First-principles data

amorphous Si3N4, surface groups: 4.3 NH2/nm² + 4.3 NH/nm², reaction N-H* + Ru(tmm)(CO)3 → N-Ru(CO)3(tmm·H)* (Ru(tmm)(CO)3 = tricarbonyl(trimethylenemethane)ruthenium) at a full inhibitor layer of acetic acid (bound by AcOH + NH2* → C2H3O2* + NH3; 4.3 per nm²), less one molecule per cell,, 1.16 nm² supercell, gas pressure 10 Pa
functional: transition-state theory on optB88-vdW//r2SCAN+rVV10
remark: not checked against measurements; from a constrained structure, not a true saddle; its edge-sharing tetrahedra may be unusually reactive; one patch of a glass that a learned potential made; the slab has a lower form; the true top may be higher; with estimated vibrations
log10 of the rate constant from the adsorbed state in s⁻¹ at 250 °C: -0.1

ZnO (P63mc) with Si on 2.08% of the Zn sites (8.8×10²⁰ cm⁻³), periodic array of neutral dopants, at the undoped r2SCAN lattice, no spin-orbit coupling
functional: HSE06 on r2SCAN geometries
remark: this method missed its lab check
theoretical change in the gap between the host-like VBM and CBM on doping: -0.219 eV

step Al(CH3CH(CH2)CH3)Cl2* → AlCl2* + CH3CH(CH2)CH3* on the Al/Co-terminated CoAl(110) surface
functional: harmonic transition-state theory on RPBE//rev-vdW-DF2
remark: no saddle, as the path falls straight to the products
decadic logarithm of the forward rate coefficient in s⁻¹ at 200 °C: 10.1
decadic logarithm of the forward rate coefficient in s⁻¹ at 300 °C: 10.5
decadic logarithm of the forward rate coefficient in s⁻¹ at 400 °C: 10.8
log10 of the backward rate constant in site⁻¹ s⁻¹ at 300 °C and unit coverages: 7.5
log10 of the reaction probability per incident gas molecule at 300 °C: -3.2

beta-Ga2O3, substitutional C impurity at the O site (CO), O site with Ga coordination number 3 and average bond distance 1.91 Å, supercell moment 1 μB for charge +3, 0 μB for charge +2, metastable atomic arrangement for charge +2
functional: HSE
remark: it has rearranged away from the named sites; one charge is never the lowest (negative U); from an extrapolated curve; such barriers missed their lab check, and real ones can be far lower
classical electron trapping barrier from configuration-coordinate potential energy curves, defect charge +3 before capture: 0.00 eV

AbA-BcB-stacked parallel H-MoTe2 bilayer, under 0.5 GPa of vertical compressive stress, atomic planes lettered upward, capitals mark anions
functional: HSE06-D3(BJ) on r2SCAN+rVV10 geometries
remark: not checked against measurements
electrostatic potential offset between vacuum plateaus (top minus bottom): -60.1 mV

amorphous In-Ga-Zn oxide (In:Ga:Zn = 1:2:1), Ga atom (bonded to 4 O; 2.87 Å from the defect) at an O vacancy holding one H (charge +1; as H on metal; the missing O was bonded to 1 In, 2 Ga and 1 Zn; nearest metals Zn at 1.9 Å, In at 2.0 Å, Ga at 2.4 Å, Ga at 2.9 Å and Ga at 3.2 Å)
functional: LAK on r2SCAN geometries
remark: such values missed their lab check; a learned potential made the glass; includes a lasting rearrangement of the glass
⁷¹Ga QCC (C_Q): 17.9 MHz

the gas-phase dissociative ionization e⁻ + Ta(CF3)Cl4 → Ta(CF3)Cl3⁺ (rearranged) + Cl + 2 e⁻
functional: ωB97M-V//ωB97X-D3(BJ)
remark: not checked against measurements
0 K thermochemical threshold energy: 10.42 eV

amorphous mixed oxide of indium, gallium and zinc in the atomic proportions 2:1:1, Ga atom (neighbours O at 1.79, 1.85, 1.87 and 1.88 Å; nearest metal In at 2.99 Å), quenched sample no. 7, free of defects
functional: r²SCAN
remark: not checked against measurements; a learned potential made the glass
Ga 1s binding energy shift in the initial-state approximation, relative to the Ga mean in the pristine film: -0.10 eV